DFT results

According to r²SCAN, hexagonal Hg₃AsS₄Br [P6₃mc, No. 186] (remark: signs depend on the cell's orientation) has a clamped-ion electro-optic coefficient r33 of 0.75 pm/V, a clamped-ion electro-optic coefficient r51 of 0.43 pm/V and a clamped-ion electro-optic coefficient r13 of 0.28 pm/V.